Calculated properties

PBE0 run on ordered Ga0.5Al0.5N (P3m1, trigonal), Mn incorporated on the Al sublattice (site 2 of 3), on 1 of 12 sublattice sites finished: calculated energy gap between occupied and unoccupied states = 1.979 eV, net μ_spin per cell = 4 μ_B, maximum spin magnetic moment on a single atom = 3.680 μ_B